When Zr2Ta2Pt [I4/mmm] is calculated with PET-OMAD-S (machine-learned potential), the elastic stiffness constant C44 is 65.77 GPa, the Poisson's ratio ν_H in the Hill approximation is 0.342, the aggregate compressional wave velocity V_P is 4.128 km s⁻¹, the polycrystalline transverse sound velocity is 2.022 km s⁻¹ and the Debye temperature from elastic constants is 255.6 K.

When BaMgAu2Ga2 [P-3m1] is calculated with MACE-MPA-0 (machine-learned potential), the elastic stiffness constant C44 is 19.80 GPa, the Poisson's ratio ν_H in the Hill approximation is 0.307, the aggregate compressional wave velocity V_P is 3.206 km s⁻¹, the polycrystalline transverse sound velocity is 1.691 km s⁻¹ and the Debye temperature from elastic constants is 197.5 K.